formula  symmetry  system  theory  remark  result
IrPt3  P4/mmm  +1.2% shear strain between [100] and [001]  PBE  -  mean density of states in a window of roughly ±0.2 eV centred on EF 1.710 states/eV per atom; total energy per atom referenced to zero strain 0.710 meV per atom; σ_shear 1.238 GPa
intermetallic Li2AuSn  F-43m  -  revTPSS  -  mean density of states in a window of roughly ±0.2 eV centred on EF 0.250 states/eV per atom; avg. Fermi velocity vF 10.69 10⁵ m/s
cobalt palladium nickel silicide CoPdNiSi6  Imm2  -  r2SCAN+rVV10  -  mean density of states in a window of roughly ±0.2 eV centred on EF 0.139 states/eV per atom
GeGa2S4  R-3m  at 4 GPa  LDA  -  mean density of states in a window of roughly ±0.2 eV centred on EF 0.169 states/eV per atom
intermetallic YCd3  Fm-3m  at 1 GPa  r2SCAN+rVV10  -  mean density of states in a window of roughly ±0.2 eV centred on EF 0.293 states/eV per atom; avg. Fermi velocity vF 9.167 10⁵ m/s
LaMg2  Fd-3m  on the lattice of LaAl2  PBE  -  mean density of states in a window of roughly ±0.2 eV centred on EF 0.675 states/eV per atom
GaAlNAs  Pmm2  -  WC  -  mean density of states in a window of roughly ±0.2 eV centred on EF 0.166 states/eV per atom; avg. Fermi velocity vF 4.782 10⁵ m/s
lanthanum iridium silicide LaIrSi3  I4mm  -1% biaxial strain in the (001) plane  r2SCAN+SOC  -  mean density of states in a window of roughly ±0.2 eV centred on EF 0.283 states/eV per atom; total energy per atom referenced to zero strain 2.723 meV per atom; average in-plane stress (tensile positive) -2.415 GPa
HfTiWC  P-6m2  -  PW91  -  mean density of states in a window of roughly ±0.2 eV centred on EF 0.985 states/eV per atom
Pd2GeIn  C222  at 5 GPa  r2SCAN  -  mean density of states in a window of roughly ±0.2 eV centred on EF 0.449 states/eV per atom; avg. Fermi velocity vF 6.237 10⁵ m/s
L12 Co3Ta  -  -  PBE+SOC  -  mean density of states in a window of roughly ±0.2 eV centred on EF 0.907 states/eV per atom; avg. Fermi velocity vF 2.667 10⁵ m/s
hafnium molybdenum nitride HfMoN2  P-6m2  -  PBE  -  mean density of states in a window of roughly ±0.2 eV centred on EF 0.638 states/eV per atom; avg. Fermi velocity vF 2.712 10⁵ m/s
ordered Sn1.5Ge0.5C  I-4m2  -  PBE  doubtful  mean density of states in a window of roughly ±0.2 eV centred on EF 0.127 states/eV per atom
gold indium telluride AuInTe2  P3m1  -  r2SCAN  -  mean density of states in a window of roughly ±0.2 eV centred on EF 0.194 states/eV per atom
strontium titanium niobium oxide Sr2TiNbO6  P4/mmm  +2.4% uniaxial strain along [001], other dimensions held  PBE  -  mean density of states in a window of roughly ±0.2 eV centred on EF 0.197 states/eV per atom
tungsten molybdenum carbide WMoC  I-4m2  -  PBE  -  mean density of states in a window of roughly ±0.2 eV centred on EF 0.414 states/eV per atom
In2NSb  P4/mmm  -  PBE  -  mean density of states in a window of roughly ±0.2 eV centred on EF 0.581 states/eV per atom; avg. Fermi velocity vF 5.289 10⁵ m/s
Sb3AlAs4  Pmm2  on the lattice of In3AlAs4  PBE  -  mean density of states in a window of roughly ±0.2 eV centred on EF 0.458 states/eV per atom
CaF2-type cobalt disilicide  -  -4.5% biaxial strain in the (001) plane  PBEsol  -  mean density of states in a window of roughly ±0.2 eV centred on EF 0.349 states/eV per atom; avg. Fermi velocity vF 6.960 10⁵ m/s; total energy per atom referenced to zero strain 38.35 meV per atom; average in-plane stress (tensile positive) -10.54 GPa
intermetallic Ag5CuSn2  Pmm2  -1% uniaxial strain along [010]  PBEsol+D3  -  mean density of states in a window of roughly ±0.2 eV centred on EF 0.283 states/eV per atom
tantalum titanium selenide TaTi2Se6  C2/m  -  rVV10  -  mean density of states in a window of roughly ±0.2 eV centred on EF 0.481 states/eV per atom
gold gallium tin oxide AuGaSn2O6  R3  -  PBEsol  doubtful  mean density of states in a window of roughly ±0.2 eV centred on EF 0.105 states/eV per atom
NiGeSe2  P4mm  -  PBE  doubtful  mean density of states in a window of roughly ±0.2 eV centred on EF 0.351 states/eV per atom
intermetallic Fe3Co4Pt  Cmmm  -  PBEsol  -  mean density of states in a window of roughly ±0.2 eV centred on EF 0.642 states/eV per atom; near-EF spin polarization -44.80 %; largest single-site spin moment (m_max) 2.745 μB